Calculated properties

We ran r²SCAN on PuBiY2O8 (Cmmm, #65) and found that its distance to the next valence band of its spin is 0.79 eV. When Mn2Cs3Cl2F5 (I4/mmm, #139) is calculated with r2SCAN+U, the distance to the next valence band of its spin is 0.00 eV. We ran r2SCAN+U on NaBa3FeO6 (R-3c) and found that its distance to the next valence band of its spin is 0.00 eV. We ran r2SCAN+U on NiSrF4 (Cmc21, #36) and found that its distance to the next valence band of its spin is 0.00 eV. We ran r²SCAN on PuNa2GeS4 (P2/m, #10) and found that its distance to the next valence band of its spin is 0.00 eV. We ran r2SCAN+U on Cr2CaK3O8H (C2/m, #12) and found that its distance to the next valence band of its spin is 0.00 eV. When CuFeCs2H6 (P-3m1, #164) is calculated with r²SCAN, the distance to the next valence band of its spin is 0.26 eV. We ran r2SCAN+rVV10 on ReRb2I2Cl4 (C2/m, #12) and found that its distance to the next valence band of its spin is 0.00 eV.